| Compound | Symmetry | System | Functional | Result |
|---|---|---|---|---|
| YMoN3 | C2/c, monoclinic | Hf substituting for Mo (Hf_Mo) | the study of a defect (r²SCAN, against HSE06's band edges) | defect formation energy at mid-gap under the most favorable growth conditions 3.14 eV; defect formation energy E_f (most stable site, EF at mid-gap, growth conditions favoring the defect) 3.14 eV |
| AgCu2AsS4 | I-42m, tetragonal | N interstitial (N_i) | r²SCAN, against HSE06's band edges | EC − ED 0.70 eV; acceptor CTL w.r.t. VBM 1.07 eV; min(ET − EV, EC − ET) for the deepest defect level 0.50 eV |
| β-lithium metagallate | - | - | r²SCAN+rVV10 | interband spacing to the next-higher band at the electron band edge 3.45 eV; closest approach in energy of the top valence band to the next lower band around the VBM 0.01 eV; hole effective mass in the lightest direction 0.91 m_e; effective hole mass mh* along the direction of largest mass 4.19 m_e; magnitude of the exchange splitting of the valence band edge 0.00 eV; vertical energy spacing from the valence band edge to the next band below 0.09 eV |
| SmFe4Co(21-31) surface | P-6m2, hexagonal | - | DFT (r2SCAN) | γ_surf 2.03 J m⁻² |